MgZnO2 (P4/mmm) by MACE-MPA-0 (machine-learned potential) → energy of mixing from MgO and ZnO in the Fm-3m structure -9.109 meV/atom